- PtSc2Sn(110) slab (P4/mmm, tetragonal), 4.6 Å thick: DFT (r2SCAN) surface formation energy 1.00 J m⁻²
- wolframite-type ScTaO4 (P2/c), Pd substituting for Sc, 1 in 4: hybrid DFT (HSE06) theoretical energy of the lowest unoccupied state relative to the highest occupied state 1.512 eV, net spin magnetic moment per cell 1 μB, highest spin moment of any atom 0.644 μB
- Ru4Co (R-3m): DFT (PBEsol) lattice constant a 2.640 Å, cell length c 31.95 Å, calculated density 11.96 g/cc, average distance from each atom to its closest neighbor 2.593 Å, shortest interatomic distance 2.561 Å
- KO3Ru(010) slab (P21/c, monoclinic), 8.2 Å thick: hybrid DFT (HSE06) surface formation energy 0.45 J m⁻²
- WTe2 (tungsten(IV) telluride) (P-6m2, hexagonal), two-dimensional crystal, 3 ML: HISS theoretical direct band gap 1.435 eV, hole effective mass mh* harmonically averaged over directions 0.344 m_e
- Cl4Cs2O2Os(100) slab (I4/mmm, tetragonal), 7.2 Å thick: HISS (remark: doubtful: it includes the strain energy of another functional's geometry) surface formation energy 0.08 J m⁻²
- Fe5PtPd4 (P4/mmm), (110) surface, 7.6 Å film: DFT (r2SCAN) average distance from each atom to its closest neighbor 2.599 Å, geometric slab thickness excluding atomic radii 5.787 Å, shortest interatomic distance 2.566 Å
- MoZr5 (P4/mmm, tetragonal), manganese-on-zirconium substitution (next to 4 Mo and 9 Zr), 1/20 substitution: MACE-MPA-0 (machine-learned potential) substitution energy 0.49 eV
- Ba2Nb5O9 (P4/mmm, tetragonal), silver-on-niobium substitution (5-fold site), 1/10 substitution: DFT (PBEsol) electronic density of states near the Fermi level (within about 0.4 eV) 0.147 states/eV per atom
- Pb3SnS2Se2 (P4/mmm), (110) surface, 14.9 Å film: DFT (r2SCAN) average distance from each atom to its closest neighbor 2.852 Å, geometric slab thickness excluding atomic radii 12.08 Å, shortest interatomic distance 2.780 Å
- Mg4O7Zn3 (R3m, rhombohedral): DFT (r2SCAN) ΔEf -2.40 eV atom⁻¹
- rock-salt TiN (Fm-3m), La substituting for Ti, 1 in 27: OFR2 (remark: doubtful: it includes the strain energy of another functional's geometry) substitution energy 4.26 eV
- Co2Fe2Mn (P3m1, trigonal): GAM (remark: doubtful: it includes the strain energy of another functional's geometry) ΔEf 0.46 eV atom⁻¹
- MoTa2(100) slab (C2/m, monoclinic), 8.0 Å thick: r2SCAN+SOC work function 3.95 eV
- bct Sn (I4/mmm), (001) surface, 11.8 Å film: optB86b-vdW (remark: doubtful: it includes the strain energy of another functional's geometry) surface formation energy 0.54 J m⁻²; vs measured: Sn (I41/amd): mean surface energy 0.69 J/m²
- GaAl2P3 (Cmc21), (010) surface, 10.0 Å film: DFT (PBEsol) surface formation energy 0.86 J m⁻²
- Rh5Zn (P4/mmm), (101) surface, 5.2 Å film: r2SCAN+D3(BJ)-ATM surface formation energy 2.61 J m⁻²
- Co2Ni4Pt3(100) slab (C2/m, monoclinic), 10.4 Å thick: HISS (remark: doubtful: the run may have ended in a false, metastable or unconverged electronic or spin state) net magnetization 1.03 μ_B/atom
- D024 Pt3Zr, hafnium-on-zirconium substitution (site 2 of 2), 1/8 substitution: r2SCAN+D3(BJ)-ATM electronic density of states near the Fermi level (within about 0.4 eV) 0.187 states/eV per atom
- Ag5Au6In, thin (001)-oriented layer, ~12 Å slab cut parallel to {110} of the tetragonal parent structure, with Pd occupying the outermost Au sites: DFT (PBEsol) electronic density of states near the Fermi level (within about 0.2 eV) 0.307 states/eV per atom
- CoSi2WZr(100) slab (I-4m2, tetragonal), 7.5 Å thick: HISS (remark: doubtful) work function 4.42 eV
- AlBiLa6 (P4/mmm, tetragonal): DFT (PBEsol) electronic density of states near the Fermi level (within about 0.4 eV) 1.196 states/eV per atom
- AsBa2MgSb(100) slab (Cmc21, orthorhombic), 4.7 Å thick: r2SCAN+rVV10+SOC (remark: doubtful: it includes the strain energy of another functional's geometry) surface formation energy 0.65 J m⁻²
- IrO2 (iridium(IV) oxide) (Pa-3, cubic), fluorine-on-oxygen substitution, 6.25% F doping: DFT (PBEsol) electronic density of states near the Fermi level (within about 0.4 eV) 0.593 states/eV per atom
- L12 Pt3In (Pm-3m), Rh substituting for In, 1 in 8: DFT (r2SCAN) lattice constant a 4.007 Å, doped-site bond distance d_avg, averaged over the 12 nearest neighbours 2.789 Å, volume change per atom -0.908 %
- Pd3Ag4 (Immm), (010) surface, 5.9 Å film: DFT (r2SCAN) average distance from each atom to its closest neighbor 2.771 Å, geometric slab thickness excluding atomic radii 4.029 Å, shortest interatomic distance 2.738 Å
- Ge4Pd2Sr3(001) slab (C2/m, monoclinic), 17.5 Å thick: MACE-MPA-0 (machine-learned potential) surface formation energy 0.70 J m⁻²
- ZnB2C8N8, neutral C vacancy (site 2 of 2) in a sheet, 19-atom cell: PBEsol+U net spin magnetic moment per cell 2 μB, highest spin moment of any atom 1.223 μB
- Sn3S2Se4 (P-3m1), P substituting for S, 12.5% P: r2SCAN+D3(BJ) lattice constant a 3.792 Å, cell length c 18.13 Å, doped-site bond distance d_avg, averaged over the 3 nearest neighbours 2.590 Å, volume change per atom -0.362 %
- Co3Nb2Zn2 (R-3m, rhombohedral): DFT (PBEsol) ΔEf -0.13 eV atom⁻¹
- N7NbTa6 (Pm, monoclinic), tungsten-on-tantalum substitution (site 2 of 3), 1/12 substitution: r2SCAN+rVV10+SOC electronic density of states near the Fermi level (within about 0.4 eV) 0.101 states/eV per atom
- ordered GaP0.5As0.25Sb0.25 (P2221, orthorhombic), silicon-on-arsenic substitution, 1/4 substitution: DFT (r2SCAN) lattice constant a 5.690 Å, b 11.33 Å, cell length c 5.652 Å, doped-site bond distance d_avg, averaged over the 4 nearest neighbours 2.379 Å, volume change per atom -0.271 %